- amorphous InGaZnO_x (In/Ga/Zn molar ratio 5/1/6), Zn atom (bonded to 5 O; to 4 O without the defect; 3.92 Å from the defect) at interstitial H (charge -1; as a hydroxyl; nearest metals Zn at 2.4 Å, Zn at 2.5 Å, In at 2.6 Å, In at 2.6 Å and In at 3.1 Å): LAK on r2SCAN geometries (remark: such values missed their lab check; a learned potential made the glass; it may ionize in a larger cell; metals trap two of the electrons, and in HSE06 such forms are almost never as stable as charge +1; includes a lasting rearrangement of the glass) ⁶⁷Zn quadrupole coupling constant (C_Q) 18.7 MHz
- reaction Ru(EtCp)(dmpd)* → Ru(dmpd)* + (EtCp)* on Ru(0001), dmpd: 2,4-dimethylpentadienyl: rev-vdW-DF2 (remark: a lower path, on which other bonds change too, may exist; DFT didn't follow the whole path; the saddle is mainly another motion than the bond's breaking) ruthenium-carbon distance in the activated complex (bond being broken) 2.17 Å, modulus of the imaginary harmonic frequency of the transition structure on a rigid slab 49 1/cm, net adsorbate charge at the transition state from Bader analysis -0.13 e, E_ZPE(TS) − E_ZPE(IS) -0.10 eV
- InSb (F-43m), cleavage on the (110) plane, cut between atomic planes 2.32 Å apart, with In and Sb outermost on both sides: r2SCAN meta-GGA cleavage stress σ at an opening of 0.15 Å (unrelaxed) 4.46 GPa, cleavage stress σ at an opening of 0.3 Å (unrelaxed) 7.28 GPa, cleavage stress σ at an opening of 0.45 Å (unrelaxed) 8.86 GPa, cleavage stress σ at an opening of 0.6 Å (unrelaxed) 9.53 GPa, cleavage stress σ at an opening of 0.69 Å (unrelaxed) 9.64 GPa, cleavage stress σ at an opening of 0.8 Å (unrelaxed) 9.49 GPa
- Nb2Be17 (No. 166), r2SCAN-relaxed structure: LAK ballistic conductance per unit area across the (0001) plane 0.514 ×10¹⁵ S/m², ballistic conductance per unit area across the (10-10) plane 0.480 ×10¹⁵ S/m², ballistic conductance per unit area across the (11-20) plane 0.477 ×10¹⁵ S/m², ballistic conductance per unit area across the (10-11) plane 0.497 ×10¹⁵ S/m²
- Be-doped rock-salt MgO (1 Be replacing Mg in 16 formula units), fully optimized at 0 GPa, space group R3m, pseudocubic axes chosen so that a ≤ b ≤ c: DFT (PBEsol) (remark: not checked against measurements) a-axis lattice constant 4.197 Å, lattice parameter b 4.197 Å, c lattice parameter 4.197 Å, cell volume divided by the number of formula units 18.48 Å3, largest departure of a unit-cell angle from 90° 0.2 deg
- Mo(110) with a terrace Cl coverage of 5.4 nm⁻², etch step *MoO2 + *Cl → MoO2Cl(g) (the Mo is an adatom, and takes Cl from the terrace), cell area 1.12 nm²: RPBE//r2SCAN+rVV10 (remark: not checked against measurements; a lower path may exist) activation barrier relative to the initial state 0.06 eV
- near-surface diffusion of atomic N into the Rh(110) slab, θ_N = 1.6 atoms/nm², lowest surface minimum → lowest subsurface minimum ≤ 2.15 Å deep: BEEF-vdW on rescaled rev-vdW-DF2 geometries overall energy barrier without zero-point correction 0.89 eV
- Cl substituting for Ni at the metastable form of the coincidence interface of NiAl(110) with N-terminated wurtzite AlN(000-1), one solute atom per 0.93 nm², matched at 8:11 surface cells, rotated by 12.4°, AlN strained by 3.7% and -2.7%: RPBE (remark: the same calculation in r2SCAN missed its lab check; an idealized interface, with no sites tried inside the AlN; the clean interface may be only metastable; the conductor would break within itself first; the fracture surfaces are metastable) Rice-Wang change in work of separation per solute atom, solute on the NiAl fracture surface (negative if embrittling) -2.94 eV
- clean Cu2O(111), surface Cu atom (bonded to 2 O; 0.7 Å below the surface's top heavy atom; one of 12 alike): HSE06 ΔSCF on r2SCAN+rVV10 geometries (remark: its lab check passed, but had no case like this; another termination may be more stable; the surface is metastable, as it has a lower form; its calibration, in a metal, may not carry over; less sure, as electrons probably drifted into a level that the hole pulls down; less sure for a transition metal in a compound) Cu 2p3/2 core-electron binding energy (CEBE) relative to vacuum after calibration to a single measured line 937.77 eV
- amorphous In2O3, In atom (neighbours O at 2.05, 2.13, 2.17 and 2.20 Å; H at 1.82 Å; nearest metal In at 3.24 Å; 1.82 Å from the defect) at interstitial H (charge -1; as H on metal; nearest metals In at 1.8 Å, In at 2.0 Å, In at 2.5 Å, In at 3.3 Å and In at 3.7 Å): LAK on r2SCAN geometries (remark: such values missed their lab check, which had only other elements; a learned potential made the glass; usually not the lowest form at this charge; the sign means little, as η is near 1) ¹¹⁵In nuclear quadrupole coupling constant (C_Q) -136 MHz, quadrupolar asymmetry parameter η_Q 0.88
- F-43m 3C-SiC with P impurities filling 3.7% of the Si sites (N_P = 1.8×10²¹ cm⁻³), neutral dopants in a periodic supercell, undoped r2SCAN lattice parameters, without SOC: r2SCAN meta-GGA (remark: the same calculation in HSE06 missed its lab check) calculated change in E_g on adding as many electrons to the undoped host in jellium -0.016 eV, optical effective mass for the same electron doping modelled by a uniform neutralising background instead of dopants 0.380 m_e, unscreened ω_p of the jellium-compensated pristine host at equal electron concentration 2.55 eV
- InGaZnO4 in a low-density amorphous state at 4.75 g/cm³, O atom (of a hydroxyl; neighbours Ga at 1.97 Å (which has 4 O), In at 2.14 Å (5 O), Zn at 2.47 Å (4 O); H at 0.981 Å; 0.98 Å from the defect) at interstitial H (charge +1; as a hydroxyl; nearest metals Ga at 2.4 Å, In at 2.7 Å, Zn at 2.9 Å, In at 2.9 Å and Zn at 3.2 Å): r2SCAN meta-GGA (remark: not checked against measurements; a learned potential made the glass; without the cell's charged background, about 0.2 eV higher per unit of positive charge; with the core hole its sign may differ) initial-state chemical shift of the O 1s binding energy from its mean in the defect-free film 1.40 eV, initial-state ΔBE(O 1s) vs. the same atom without the defect 1.93 eV
- bare TiSi2 (C54) (001), tetrakis(dimethylamido)hafnium adsorbed on a full inhibitor layer of butylphosphonic acid (bound by BuPO3H2 → PC4H10O3* + H*; 3.8 per nm²), supercell area of 1.57 nm²: rev-vdW-DF2//r2SCAN+rVV10 (remark: not checked against measurements; the slab has a lower form) molecular ΔE_ads (negative for binding) -0.73 eV
- gaseous TaEtCl2, name: dichloro(ethyl)tantalum: ωB97M-V//ωB97X-D3(BJ) (remark: the singlet is spin-contaminated, so the true gap may differ much; a ground state's spin is unsure) electronic energy difference (singlet minus triplet) -0.01 eV
- heavily zirconium-doped ZnO (P63mc, 6.25% of the zinc replaced, 2.6×10²¹ dopant atoms/cm³), neutral dopants in a periodic supercell, undoped r2SCAN lattice parameters, without SOC: LAK on r2SCAN geometries (remark: the same calculation in HSE06 missed its lab check) calculated change in E_g on adding as many electrons to the undoped host in jellium -0.065 eV, upward shift of the absorption onset energy (pristine host, same electron density, uniform neutralising background) 2.681 eV, optical effective mass for the same electron doping modelled by a uniform neutralising background instead of dopants 0.695 m_e, unscreened ω_p of the jellium-compensated pristine host at equal electron concentration 3.24 eV
- α-Al2O3 (No. 167), Li_{Al}, minimum-energy configuration at every charge state: DD-r2SCAN (remark: not checked against measurements) (1−/2−) charge transition level above the VBM 2.53 eV, pressure dependence of the (-1/-2) level above E_V, d(E_T − E_V)/dP 2 meV/GPa, d[E_C − ε(-1/-2)]/dP 49 meV/GPa